Calculated properties

* indium gallium sulfide InGaS2 (P-6m2, #187), -1.5% [0001] uniaxial strain: PBE+D3(BJ) ΔE vs. the undeformed cell 0.822 meV atom⁻¹, uniaxial stress (+ tensile, − compressive) -0.660 GPa